DFT results

formula; case; method; remark; result
ZrO2 in the polar orthorhombic phase (space group Pca2_1, No. 29) with uncompensated V_O on 1.56% of O sites; (001) film at 0% biaxial strain, Zr32O63 cell; HSE06 on r2SCAN+rVV10 geometries; not checked against measurements; calculated band-gap energy (counting any defect levels) 2.32 eV
wurtzite AlN with Sb on 4.17% of the cation sites; stress-free, one quasi-random Al46Sb2N48 cell; DFT-LDA; the same calculation in HSE06 missed its lab check; calculated band-gap energy (counting any defect levels) 2.00 eV
Sb-doped antipolar orthorhombic Pbca ZrO2 with 6.25% Sb on the cation sites and 1.56% charge-compensating O vacancies on the O sites; stress-free, one quasi-random Zr30Sb2O63 cell; HSE06 on r2SCAN+rVV10 geometries; not checked against measurements; calculated band-gap energy (counting any defect levels) 3.07 eV
zinc blende GaN co-doped with 12.5% Zn and 12.5% Si on the cation sites; stress-free, one quasi-random Ga36Zn6Si6N48 cell; HSE06 on r2SCAN+rVV10 geometries; this method missed its lab check; calculated band-gap energy (counting any defect levels) 2.85 eV
Pb-doped antipolar orthorhombic Pbca Hf0.5Zr0.5O2 with 9.38% Pb on the cation sites and 4.69% charge-compensating O vacancies on the O sites; stress-free, one quasi-random Zr15Hf14Pb3O61 cell; GGA-PBEsol; not checked against measurements; calculated band-gap energy (counting any defect levels) 2.83 eV
Yb-doped wurtzite GaN with Yb on 33.3% of cation sites; stress-free, one quasi-random Ga32Yb16N48 cell; HSE06 on r2SCAN+rVV10 geometries; "this method missed its lab check; 4f levels left out"; calculated band-gap energy (counting any defect levels) 3.16 eV
tetragonal (P42/nmc) Hf0.5Zr0.5O2 with Sc on 6.25% of the cation sites and compensating vacancies on 1.56% of the O sites; clamped to the polar phase's (111) plane at 0% biaxial strain, in its own lowest orientation, one quasi-random Hf15Zr15Sc2O63 cell; HSE06 on r2SCAN+rVV10 geometries; not checked against measurements; calculated band-gap energy (counting any defect levels) 5.67 eV
Y-doped wurtzite AlN with Y on 16.7% of cation sites; (0001) film at +3% biaxial strain, one quasi-random Al40Y8N48 cell; GGA-PBEsol; the same calculation in HSE06 missed its lab check; calculated band-gap energy (counting any defect levels) 2.92 eV
polar orthorhombic (Pca21) HfO2 with N on 9.38% of the anion sites and compensating vacancies on 4.69% of the O sites; stress-free, Hf32O55N6 cell; HSE06 on r2SCAN+rVV10 geometries; not checked against measurements; calculated band-gap energy (counting any defect levels) 4.80 eV
rutile TiO2 with 2 Ti replaced by Y and 1 oxygen vacancy in a supercell of 8 formula units; lowest arrangement found, (101) film clamped to the lattice of SnO2, space group P1; HSE06 on r2SCAN+rVV10 geometries; not checked against measurements; calculated band-gap energy 4.16 eV
parallel-stacked 6-layer MoSe2 with an AbA BcB AbA BcB AbA BcB sequence; sites lettered from the bottom, anions in capitals; HSE06 on r2SCAN+rVV10 geometries; not checked against measurements; calculated band-gap energy 1.49 eV
(Sc, Ta) co-doped monoclinic HfO2 (P21/c) with 3.12% Sc and 3.12% Ta on the cation sites; stress-free, one quasi-random Hf30ScTaO64 cell; HSE06 hybrid DFT; not checked against measurements; calculated band-gap energy (counting any defect levels) 5.25 eV
halite-type AlN with gadolinium replacing 8.33% of the host cations; stress-free, one quasi-random Al44Gd4N48 cell; DFT-LDA; "the same calculation in HSE06 missed its lab check; 4f levels left out"; calculated band-gap energy (counting any defect levels) 2.56 eV
a parallel bilayer of MgCl2 on H-MoTe2 in AbA BcA stacking; sites lettered from the bottom, anions in capitals, strained to a common lattice; HSE06 on r2SCAN+rVV10 geometries; not checked against measurements; calculated band-gap energy 1.45 eV
wurtzite Al0.67Sc0.33N with Ga on 16.7% of the cation sites; (0001) film at -2% biaxial strain, one quasi-random Al24Sc16Ga8N48 cell; HSE06 on r2SCAN+rVV10 geometries; this method missed its lab check; calculated band-gap energy (counting any defect levels) 4.83 eV
polar orthorhombic HfO2 (space group 29) with cation-site Sc at 6.25% and compensating O vacancies on 1.56% of the O sublattice; stress-free, one quasi-random Hf30Sc2O63 cell, uniform polarization reversal with the polar and spacer layers swapping roles; HSE06 on r2SCAN+rVV10 geometries; another path to the same state is lower; calculated band-gap energy (at the transition state) 5.39 eV
wurtzite Al0.75Sc0.25N with Ga on 16.7% of the cation sites; (0001) film at +1% biaxial strain, one quasi-random Al28Sc12Ga8N48 cell; DFT-LDA; the same calculation in HSE06 missed its lab check; calculated band-gap energy (counting any defect levels) 3.22 eV
polar orthorhombic Hf0.5Zr0.5O2 (space group 29) with cation-site Sb at 12.5% and compensating O vacancies on 3.12% of the O sublattice; stress-free, one quasi-random Hf14Zr14Sb4O62 cell, lowest unconstrained path found for polarization reversal in 32 formula units; HSE06 on r2SCAN+rVV10 geometries; -; calculated band-gap energy (at the transition state) 3.55 eV
La-doped layered hexagonal Al0.75Sc0.25N (8.33% of cation sites, layers held flat); clamped to the wurtzite phase's (0001) plane at 0% biaxial strain, one quasi-random Al32Sc12La4N48 cell; HSE06 on r2SCAN+rVV10 geometries; this method missed its lab check; calculated band-gap energy (counting any defect levels) 2.54 eV
ZrO2:La,F (P21/c monoclinic) with 12.5% cation-site La and 6.25% anion-site F; stress-free, one quasi-random Zr28La4O60F4 cell; DFT-LDA; not checked against measurements; calculated band-gap energy (counting any defect levels) 3.85 eV
TiO2 in the rutile structure with Al on 1 of the Ti sites and F on 1 of the O sites in 8 formula units; lowest arrangement found, (001) film at 0% biaxial strain, space group Cm; DD-PBE0 on r2SCAN+rVV10 geometries; not checked against measurements; calculated band-gap energy 3.45 eV
wurtzite Al0.67Sc0.33N:Ge with 12.5% cation-site substitution and 4.17% of cation sites vacant for charge compensation; stress-free, one quasi-random Al24Sc16Ge6N48 cell, lowest unconstrained path found for polarization reversal in 48 formula units; HSE06 on r2SCAN+rVV10 geometries; -; calculated band-gap energy (at the transition state) 3.49 eV
bulk monoclinic (P21/c) ZrO2; clamped to the polar phase's lattice in its (001) plane, twofold axis a along the polar phase's long axis; HSE06 on r2SCAN+rVV10 geometries; not checked against measurements; calculated band-gap energy 5.33 eV
TiO2 in the anatase structure; (100) film at +0.5% biaxial strain, space group Imma; HSE06 on r2SCAN+rVV10 geometries; not checked against measurements; calculated band-gap energy 3.70 eV
t-phase ZrO2 (space group P42/nmc) with 12.5 cation% Y and 12.5 cation% Nb; stress-free, one quasi-random Zr24Y4Nb4O64 cell; r2SCAN+rVV10; not checked against measurements; calculated band-gap energy (counting any defect levels) 3.75 eV
GaN:Mg,Zr (4.17 and 4.17 cat%, respectively), layered hexagonal structure with the layers fixed flat; stress-free, one quasi-random Ga44Mg2Zr2N48 cell; HSE06 on r2SCAN+rVV10 geometries; this method missed its lab check; calculated band-gap energy (counting any defect levels) 2.68 eV
Zn and Si co-doped wurtzite Al0.75Sc0.25N (2.08% and 2.08% of cation sites, respectively); stress-free, one quasi-random Al34Sc12SiZnN48 cell; HSE06 hybrid DFT; this method missed its lab check; calculated band-gap energy (counting any defect levels) 4.64 eV
Sc-doped monoclinic HfO2 (P21/c) with Sc on 6.25% of cation sites and charge-compensating vacancies on 1.56% of O sites; clamped to the polar phase's (111) plane at -2% biaxial strain, in its own lowest orientation, one quasi-random Hf30Sc2O63 cell; HSE06 on r2SCAN+rVV10 geometries; "not checked against measurements; the monoclinic phase is strongly distorted"; calculated band-gap energy (counting any defect levels) 5.40 eV
In-doped wurtzite AlN with In on 41.7% of cation sites; stress-free, one quasi-random Al28In20N48 cell, uniform polarization reversal through the layered hexagonal structure; HSE06 on r2SCAN+rVV10 geometries; -; calculated band-gap energy (at the transition state) 2.41 eV
Cr-doped tetragonal (P42/nmc) ZrO2 with Cr on 18.8% of cation sites and compensating vacancies on 4.69% of O sites; stress-free, one quasi-random Zr26Cr6O61 cell; GGA-PBEsol; "not checked against measurements; the tetragonal cell is distorted, and is tetragonal only on average"; calculated band-gap energy (counting any defect levels) 0.66 eV
tetragonal (P42/nmc) ZrO2 with Y on 6.25% of the cation sites, Si on 3.12% of the cation sites and compensating vacancies on 1.56% of the O sites; stress-free, one quasi-random Zr29Y2SiO63 cell; HSE06 on r2SCAN+rVV10 geometries; not checked against measurements; calculated band-gap energy (counting any defect levels) 5.73 eV
antipolar orthorhombic (Pbca) Hf0.5Zr0.5O2 with Ge on 6.25% of the cation sites; clamped to the polar phase's (001) plane at +3% biaxial strain, in its own lowest orientation, one quasi-random Hf15Zr15Ge2O64 cell; r2SCAN+rVV10; not checked against measurements; calculated band-gap energy (counting any defect levels) 3.72 eV